DFT results

We ran r2SCAN+D3(BJ) on ordered InOCl<sub>0.5</sub>Br<sub>0.5</sub> (Pmm2, no. 25) and found that its cell volume per atom is 20 Å³/atom.